{"formula": "PbZn4Se5", "sg": "I4/mmm", "xc": "DFT-PBE", "a-axis length [Å]": 4.005, "lattice constant c [Å]": 27.22, "mass density [g/cm^3]": 6.569, "mean NN distance [Å]": 2.627, "shortest Pb nearest-neighbour distance [Å]": 2.832, "largest Pb–ligand distance in the first coordination shell [Å]": 2.957}
{"formula": "TaWAs2", "sg": "Pmm2", "case": "biaxially strained by -3.6% in the (100) plane", "xc": "DFT-r2SCAN", "a-axis length [Å]": 3.501, "b [Å]": 3.267, "lattice constant c [Å]": 5.640, "mass density [g/cm^3]": 13.25, "mean NN distance [Å]": 2.531, "shortest W nearest-neighbour distance [Å]": 2.518}